compound; symmetry; system; functional; remark; result
c-indium(III) oxide; -; Cd atom occupying an In lattice site, charge 0, spin 1/2, on the In site with 6 O at a mean 2.19 Å, about C2 symmetry, nucleus: In with 6 O at 2.17 to 2.19 Å, 2.19 Å from the atom with the most spin, mean of 2 alike; DD-PBE0 on HSE06 geometries; -; "CQ(¹¹⁵In) 157 MHz; net spin within the atom's Voronoi cell -0.002 electrons"
monoclinic HfO2; P21/c; Sr on Hf's site next to Ta on Hf's site, charge -2, spin 1/2, about C1 symmetry, nucleus: O with 1 Hf at 1.98 Å, 1 Ta at 2.00 Å and 1 Sr at 2.43 Å, 2.0 Å from the atom with the most spin; r2SCAN on HSE06 geometries; in a test radical the isotropic part was over 25% off the all-electron value; "isotropic ¹⁷O HFCC 1.55 MHz; anisotropic ¹⁷O hyperfine coupling constant b (A∥ = a + 2b) -3.18 MHz"
near-interfacial In_i defect in an a-HfO2/a-InGaZn4O7 stack; -; site in a-HfO2 at 0.4 Å from interface no. 1, coordinated by 4 O in the +3 state and by 3 O in the +1 state; HSE06; "one site in one model; includes a wider rearrangement of the stack; the defect moves or rebonds away from this site; not converged with the cell's size; its depth differs with its charge; this method missed its lab check"; U_eff (q = +2) -1.41 eV
the aqueous cleavage of the Ta-O bond of TaO(OH)2-OTaO(OH)2 (a cluster model of Ta2O5) by oxalic acid; -; 3 further explicit waters, etchant at 1 mol/L, a path on which the metal first binds the new group; ωB97M-V/SMD//B3LYP-D4; "this method missed its lab check; includes the metal's uptake of water; the metal may hold too few waters; forms with a further bridge, which can be much lower, were left out"; "IM3 free energy (ΔG) measured from the separate reactants at 25 °C with a new group other than water attached to the metal before bond cleavage -128.5 kJ mol⁻¹; ΔG(TS4) vs. separated reactants (Ta–O cleavage, 25 °C) -92.4 kJ mol⁻¹; relative free energy of the product complex (PC) at 25 °C, with the sum of the isolated reactants set to zero -119.3 kJ mol⁻¹"
initially bare tetragonal SrTiO3(001), SrO-ended, after adsorbing 5.0 HF per nm²; -; 1.21 nm² cell; r2SCAN+rVV10; "a rebuilt layer, which a real surface needn't reach; from a provisional projection"; "arithmetic mean of the H-O ICOHP over added H atoms bonded to 1 O -9.60 eV; mean ICOBI per H–O bond, added H with 1 O neighbours 0.72"
a-InGaZnO4 (low density, 5.24 g/cc); -; metal atom (of those within 4 Å) whose 1s level changes most at an O vacancy (charge +2); HSE06 ΔSCF on r2SCAN geometries; "not checked against measurements; a learned potential made the glass; without the cell's charged background, about 0.2 eV higher per unit of positive charge; some sites aren't minima in HSE06; some sites include a lasting rearrangement of the glass"; "In 3d binding energy minus its mean value in the defect-free film (averaged over 6 In sites) 0.69 eV; lower end of the range of In 3d binding-energy shifts ΔEb at 6 In sites (zero at the In mean of the film without defects) 0.36 eV; highest In 3d core-level shift among 6 In sites, relative to the mean In 3d binding energy of the defect-free film 1.33 eV"
180°-twisted heterobilayer of MgBr2 atop SnSe2 sliding from the stacking sequence AbC AcB to AbC BaC; -; stacking listed bottom to top, anions in uppercase, layers strained to a common in-plane lattice constant; LDA; "not checked against measurements; the LDA lacks long-range dispersion"; interlayer binding energy per area in AbC AcB stacking 8.18 meV/Å²
aluminum (Al); Fm-3m, cubic; nickel atoms randomly occupying aluminum lattice sites, 2.9 defects per 100 lattice sites; PBEsol; -; "atomic RMSD from ideal lattice sites 0.07 Å; maximum principal strain of any cell against the equal-volume ideal crystal, uncertainty up to 2 percentage points 0.8 %"